Compound & Method & Shortest bond from adsorbate C to surface Cu [Å] & Shortest bond from adsorbate O to surface Cu [Å] & Longest C-N bond length within the adsorbate [Å] & C-O bond length within the adsorbate [Å] \\
\hline
CH3N(CH2)CH2O adsorbed on Cu(111) & rev-vdW-DF2 & 2.13 & 2.02 & 1.45 & 1.44 \\